Within PET-OMAD-S (machine-learned potential), Cd3S4Zn in Cm is found to have a ΔHf of -0.67 eV atom⁻¹. BiS4V in P-6m2 was studied in r²SCAN (remark: doubtful: it includes the strain energy of another functional's geometry), where its ΔHf equals -0.30 eV atom⁻¹. In experiments on Ag2CO3 (P21/m), the formation enthalpy is -119.5 kcal/mol (298 K). Within PBE+rVV10L, monoclinic Ag2CO3 (remark: doubtful: it includes the strain energy of another functional's geometry) is found to have a ΔHf of -0.79 eV atom⁻¹. Within GGA-PBEsol, CaC2-type C2Lu is found to have a volume of 12.3 Å³ per atom. InLi2Sn in Fm-3m (external pressure of 4 GPa) was studied in GGA-PBEsol (remark: doubtful), where its average Fermi velocity equals 11.70 10⁵ m/s. BaTe3Zr in P6_3/mmc was studied in PET-OMat-S (machine-learned potential), where its volume equals 35.1 Å³ per atom. PbS3SeW in P3m1 was studied in r2SCAN+rVV10, where its DOS within ~0.2 eV of EF equals 0.635 states/eV per atom. Mg4Ni6O13 in Fmm2 was studied in r²SCAN, where its net spin moment equals 0.00 μ_B/atom. Within LDA, S4SnZr in P-4m2 is found to have a ΔHf of -1.02 eV atom⁻¹. Within GGA-PBE, alpha-cristobalite GeO2 in P4_12_12 ((001)-plane biaxial strain: +2%, cell clamped out of plane) is found to have a ΔE vs. the undeformed cell of 1.383 meV per atom and an average in-plane normal stress (+ tensile, − compressive) of 0.935 GPa. Within GGA-PBEsol, Ba3O9TaTi2 in Cmmm (remark: without LO-TO splitting) is found to have a highest phonon wavenumber at q = 0 (without LO–TO splitting) of 680 cm-1. As measured, unstrained BrCu (cubic, F-43m) has a band gap of 2.94 eV (300 K, direct). Within r2SCAN0, BrCu in P6_3mc (fixed CuCl cell) is found to have a calculated smallest valence-to-conduction band gap at the same k-point of 3.369 eV.